Computed values

Calculations on Ba2SrCaTa2O9 (P-3m1) with PBEsol (remark: doubtful: the cell and its end members may not have kept one structure) yield an E_mix (ref. Ba3CaTa2O9 and Sr3CaTa2O9, both P-3m1) of -3.924 meV/atom.